First-principles data

r2SCAN+rVV10 gives H2O adsorbed on a full inhibitor layer of octylphosphonic acid (bound by OctPO3H2 → PC8H18O3* + ½ H2; 5.4 per nm²) on bare (111) face of copper (lateral cell area: 1.48 nm²) (remark: includes a rearrangement of the surface) a shortest O–Cu distance between the molecule and the surface (O in the molecule, Cu in the surface) of 2.08 angstrom, a shortest O–H distance between the molecule and the surface (O in the molecule, H in the surface) of 1.68 angstrom, a shortest H–O distance between the molecule and the surface (H in the molecule, O in the surface) of 1.83 angstrom and a sum of the Bader net atomic charges over the adsorbed molecule of 0.04 e.